First-principles data

HSE06 on r²SCAN geometries gives a Zn atom (bonded to 4 O; 2.32 Å from the defect) at interstitial H (charge -1; as a hydroxyl; nearest metals Zn at 2.3 Å, Ga at 2.5 Å, Zn at 2.6 Å, In at 2.8 Å and Zn at 2.9 Å) in amorphous InGaZnO_x (In/Ga/Zn molar ratio 4/2/3) (remark: such values missed their lab check; a learned potential made the glass; it may ionize in a larger cell; metals trap two of the electrons, and in HSE06 such forms are almost never as stable as charge +1; includes a lasting rearrangement of the glass; the sign means little, as η is near 1) a ⁶⁷Zn quadrupolar coupling constant C_Q of 22.6 MHz.
transition-state theory on r²SCAN+rVV10 gives the reaction Si-CH3 + HBr → Si-Br + CH4 of one molecule with one Si-CH3 bond in amorphous organosilicate dielectric (SiCOH) averaging 0.67 methyl groups per silicon atom (simulated as Si27C18O45H54) (at one 1.85 Å bond picked for a low product, with the attacked Si bonded to 3 O and 1 C, and the leaving C to 3 H and 1 Si at angles of 111°, 111° and 111° to the bond) (remark: not checked against measurements; the glass is a bond-switching model; may be several orders of magnitude too high; no tunnelling or back reaction) a log10 of the rate constant in s⁻¹ from the pre-reaction complex at 25 °C of -15.1 and a log10 of the reaction rate per bond in s⁻¹ at 25 °C, in equilibrium with the gas at 1 bar of -21.5.
PBE0-D3(BJ) gives the gas-phase reaction Mo(NtBu)2(NMe2)2 + HF → Mo(NtBu)2F(NMe2) + HNMe2 (remark: not checked against measurements; the reactants first form a complex; the barrier from the reactants' complex may be much higher) an apparent enthalpy barrier of the single step at 298 K, relative to infinitely separated reactants of -25.6 kJ/mol and an activation entropy at 298 K and 1 bar for a single step, relative to separated reactants of -153 J/(mol K).
ωB97M-V//ωB97X-D3(BJ) gives the gas-phase dissociation MoCp(OMe)⁺ → MoCp⁺ + OCH3 (remark: not checked against measurements) an energy of dissociation at 0 K of 4.59 eV.
LAK on r²SCAN geometries gives a Zn atom (bonded to 4 O; 3.95 Å from the defect) at interstitial H (charge -1; as H on metal; nearest metals In at 1.8 Å, Zn at 1.9 Å, In at 2.3 Å, Ga at 2.5 Å and Zn at 3.4 Å) in amorphous InGaZnO_x (In/Ga/Zn molar ratio 5/1/3) (remark: such values missed their lab check; a learned potential made the glass; usually not the lowest form at this charge) a ⁶⁷Zn quadrupolar coupling constant C_Q of 17.1 MHz.
r2SCAN meta-GGA gives a substitutional Pb impurity at the C site (Pb_{C}) in 3C-SiC [F-43m, cubic] (neutral) a nearest-neighbor Pb–Si distance (4 Si atoms) of 2.31 Å and a k_stretch(Pb–Si) for the 4 nearest Si atoms of 16.8 eV/Å².
dielectric-dependent range-separated hybrid r²SCAN gives Sb on In's site beside a vacancy of Se in free-standing monolayer InSe (remark: such values missed their lab check) an acceptor level (−1/0) above Ev of 2.05 eV, an acceptor level (−1/0) below Ec of 1.13 eV, an absolute (0/-1) transition level (vacuum level = 0) of -4.89 eV, a double acceptor level (−2/−1) above Ev of 2.74 eV, a double acceptor level (−2/−1) below Ec of 0.44 eV and an absolute (-1/-2) transition level (vacuum level = 0) of -4.21 eV.
PBEsol (partly with r²SCAN force constants) + T-matrix and Boltzmann transport gives substitutional Ce (Ce_{C}) in cubic diamond (C) (charge +2, no free-carrier scattering, 1e20 defects/cm³) (remark: the same calculation in r2SCAN missed its lab check on dopants that give free carriers; from a small supercell, whose images affect the defect strongly) a mean inverse phonon lifetime at 4 THz from defect-induced force-constant changes alone of 0.44 ns⁻¹, a mean inverse phonon lifetime at 6 THz from defect-induced force-constant changes alone of 2.3 ns⁻¹, a mean inverse phonon lifetime at 8 THz from defect-induced force-constant changes alone of 8.3 ns⁻¹, a mean inverse phonon lifetime at 12 THz from defect-induced force-constant changes alone of 89 ns⁻¹, a mean inverse phonon lifetime at 16 THz from defect-induced force-constant changes alone of 200 ns⁻¹ and a mean inverse phonon lifetime at 24 THz from defect-induced force-constant changes alone of 140 ns⁻¹.